formula	case	method	remark	result
marcasite-type NiSb2(110) grown on orthorhombic As2O5(101)	-	r2SCAN+rVV10	this method failed a lab check: work of separation	separation work 1.30 J/m²
BAs(110) covered by YCu2	-	r²SCAN	-	energy per unit interface area -0.37 J/m²
Pt3Sn(111) bonded to Sr-ended SrHfO3(010) (orthorhombic perovskite structure)	-	r2SCAN+rVV10 with HSE06 band edges	-	ΦBn 2.84 eV
cubic InAs(100)/cubic CdS(100) heterojunction, lattice match 2	-	r2SCAN+rVV10 with dielectric-dependent hybrid r2SCAN band edges	-	Ev(film) - Ev(substrate) 1.37 eV
Si(110) covered by Sc3Si5, with P segregated at the interface	-	r2SCAN with HSE06 band edges	this method failed its lab check	ΦBn 0.52 eV; ΦBp 0.60 eV
c-BN(001) covered by Sr	-	r2SCAN with HSE06 band edges	this method failed its lab check	ΦBn 1.52 eV; ΦBp 4.26 eV
AlGaN2(10-10) covered by Ir2Si	-	r²SCAN	-	energy per unit interface area 1.40 J/m²
Si(100) covered by TiSi2, with B segregated at the interface	-	r²SCAN	-	energy per unit interface area 1.50 J/m²
interface of AlGaSb (Al content 31.25%) with InAs on a (110) AlP0.1875Sb0.8125 substrate	-	HSE06 + spin-orbit coupling	-	Ec(second layer) - Ec(first layer) -1.081 eV; Ev(first layer) - Ev(second layer) 0.538 eV; calculated energy gap of the first layer 0.877 eV; calculated energy gap of the second layer 0.334 eV
crystalline HfTaN2/a-HfSiO4 stack, interfacial oxygen 7 nm⁻²	-	r2SCAN with HSE06 band edges	a learned potential made the glass; doubtful	ΦBp 4.008 eV
1L WSSe (S side down) contacted by RuAl(110)	-	r2SCAN+rVV10 with HSE06 band edges	this method failed a lab check: a barrier's change between two contacts, against spectra	ΦBn 0.69 eV; ΦBp 1.24 eV
O-terminated diamond(110) covered by TaV2	-	r²SCAN	-	energy per unit interface area -7.94 J/m²
C2/m Al2O3(100) on Fm-3m Al(100)	-	r2SCAN+rVV10	this method missed its lab check	film k-value (static, out-of-plane) 8.13
crystalline Ta3NbN4/a-Al2O3 stack, interfacial oxygen 4.5 nm⁻²	-	r²SCAN	a learned potential made the glass; this method failed its lab check	metal gate effective work function 4.914 eV
cubic CdSe(110)/cubic CdF2(110) heterojunction	-	r2SCAN+rVV10 with HSE06 band edges	-	Ev(film) - Ev(substrate) 3.63 eV; Ec(film) - Ec(substrate) -0.20 eV
tetragonal PbTiO3(100) grown on monoclinic As2Te3(100)	-	r2SCAN+rVV10	-	separation work 0.29 J/m²; shortest nearest-neighbor distance across the interface 2.99 Å; interface dipole 0.36 eV
largely disordered Pb/a-Al2O3 stack, interfacial oxygen 4.5 nm⁻²	-	r2SCAN with HSE06 band edges	a learned potential made the glass; doubtful	ΦBp 3.337 eV
TiN(001) bonded to TiSi2(111) (C49 structure)	-	r2SCAN+rVV10	-	ideal work of separation (W_sep) 1.67 J/m²; adhesion work (no more than twice the surface energy of the metal) 1.67 J/m²; angle of contact 94 °; interface distance d_int 1.78 Å
SiO2/Si(001):H_i, abrupt interface	impurity sheet density 1.69×10¹⁴ cm⁻²	HSE	another sort of site lies lower; a nearly equal site gives another shift; energies inside the oxide are probably several eV too high; an idealized interface; this method failed its lab check	ΔE (interstitial in Si bulk minus main interface site) 0.15 eV; energy of an interstitial at the interface relative to the main interface site 0.00 eV; ΔE(X_O, interface) vs. main interface site -0.65 eV; energy difference, bulk interstitial in SiO2 minus principal interface site 0.65 eV
Pnma SrCO3(101) on F-43m BeSe(100)	-	r2SCAN+rVV10 with HSE06 band edges	-	Ev(film) - Ev(substrate) -3.36 eV; Ec(film) - Ec(substrate) -0.29 eV
rhombohedral Bi3Se4(0001) grown on tetragonal XeF2(110)	-	r2SCAN+rVV10	this method failed a lab check: work of separation	separation work 0.17 J/m²
orthorhombic InSbS3(001) grown on orthorhombic BaSiO3(001)	-	r2SCAN+rVV10	-	separation work 0.34 J/m²; shortest nearest-neighbor distance across the interface 2.11 Å; interface dipole 1.42 eV
β-Ga2O3(001) covered by Zr2Rh	-	r²SCAN	-	energy per unit interface area -2.47 J/m²
In0.125Ga0.875As0.625P0.375/GaAs on In0.4375Ga0.5625P(001)	-	HSE06 + spin-orbit coupling	-	Ec(second layer) - Ec(first layer) -0.058 eV; Ev(first layer) - Ev(second layer) -0.153 eV; calculated energy gap of the first layer 1.531 eV; calculated energy gap of the second layer 1.321 eV
hcp Lu(10-10)/orthorhombic GeS(100)	-	r2SCAN+rVV10 with HSE06 band edges	this method failed a lab check: a barrier's change between two metals on one substrate	ΦBn 0.92 eV; ΦBp 0.77 eV
Pca21 ZrO2(110) on Pm-3m LaAlO3(110)	-	r2SCAN+rVV10	-	separation work 2.27 J/m²; shortest nearest-neighbor distance across the interface 2.03 Å; interface dipole -0.56 eV
crystalline Cd/a-Al2O3 stack	-	r²SCAN	a learned potential made the glass; this method failed its lab check	metal gate effective work function 4.047 eV
ScNi2 on AlGaSb2(110)	-	r2SCAN with HSE06 band edges	this method failed its lab check	ΦBn 0.27 eV; ΦBp 0.58 eV
cubic TaC(100) grown on L12 VRh3(110)	-	r2SCAN+rVV10	-	separation work 3.45 J/m²; shortest nearest-neighbor distance across the interface 2.06 Å; Φ(film) − Φ(substrate) -0.63 eV
Cr(110) bonded to MgSiN2(100) (β-NaFeO2 structure)	-	r2SCAN+rVV10	this method failed its lab check	ideal work of separation (W_sep) 2.66 J/m²; adhesion work (no more than twice the surface energy of the metal) 2.66 J/m²; angle of contact 99 °
antifluorite Mg2Si(110)/tetragonal YPO4(100) heterojunction	-	r2SCAN+rVV10 with HSE06 band edges	-	Ev(film) - Ev(substrate) 4.76 eV; Ec(film) - Ec(substrate) -2.57 eV
cubic AlAs(110)/cubic CaO(100) heterojunction	-	r2SCAN+rVV10 with HSE06 band edges	-	Ev(film) - Ev(substrate) 2.36 eV; Ec(film) - Ec(substrate) -0.97 eV